Within LAK on r²SCAN geometries, a Zn atom (bonded to 4 O; 2.99 Å from the defect) at an O vacancy (charge 0; the missing O was bonded to 1 In, 1 Ga and 1 Zn; nearest metals In at 1.4 Å, Ga at 1.6 Å, Zn at 2.3 Å, Zn at 2.8 Å and Zn at 3.0 Å) in amorphous InGaZnO4 (remark: such values missed their lab check; a learned potential made the glass) is found to have a ⁶⁷Zn NMR quadrupolar coupling parameter C_Q of 30.4 MHz.